Computed values

Q: What does RPA@r2SCAN give for AuSnAs (space group P3m1)?
A: The formation energy is 0.02 eV per atom.